Calculated properties

ZrB₂ (space group P6/mmm, No. 191), lithium at an interstitial site by PBEsol on r2SCAN geometries (remark: not checked against measurements; may not be converged with the cell's size) → solution energy (against bulk Li) 5.81 eV
Ta₂C (space group P-3m1, No. 164), yttrium atom occupying a tantalum lattice site, rich limits set by the pure elements or spontaneous vacancies, ignoring other compounds by r2SCAN (remark: not checked against measurements) → solution energy (Ta-rich, Y from bulk Y) 2.00 eV, solution energy (C-rich, Y from bulk Y) 0.90 eV
IrSi (space group Pnma, No. 62), magnesium atom occupying an iridium lattice site, rich limits set by the pure elements or spontaneous vacancies, ignoring other compounds by optB86b-vdW on r2SCAN geometries (remark: not checked against measurements) → solution energy (Ir-rich, Mg from bulk Mg) 0.54 eV, solution energy (Si-rich, Mg from bulk Mg) -0.76 eV
ZrN (space group Fm-3m, No. 225), germanium atom occupying a zirconium lattice site by RPBE on r2SCAN geometries (remark: not checked against measurements) → solution energy (against bulk Ge and bulk Zr) 5.03 eV